Task: estimate the r2SCAN+rVV10 result for MoO2Cl2 adsorbed on a full inhibitor layer of (dimethylamino)trimethylsilane (bound by SiMe3(NMe2) + H* → SiC3H9* + C2H7N; 3.9 per nm²), less one molecule per cell, on amorphous Ta2O5 surface bearing 4.7 OH groups per nm² (lateral cell area: 1.27 nm²) (remark: not checked against measurements; one patch of a glass that a learned potential made; the slab has a lower form).
Answer: adsorption energy for molecular (undissociated) adsorption, negative if favorable -0.81 eV

Q: What does optB88-vdW//r2SCAN+rVV10 give for RuO4 adsorbed on a full inhibitor layer of HCOOH (bound by HCOOH → CHO2* + ½ H2; 6.7 per nm²) on bare Cu(111) surface (lateral cell area: 1.48 nm²) (remark: not checked against measurements; the inhibitors move aside, over an unknown barrier)?
A: The adsorption energy for molecular (undissociated) adsorption, negative if favorable is -1.10 eV.